{"formula": "β-N4Si3", "case": "(0001) slab, thickness t = 5.8 Å", "expt.": "N4Si3 (amorphous): electron affinity 2 eV", "xc": "PBE", "electron affinity [eV]": 3.83}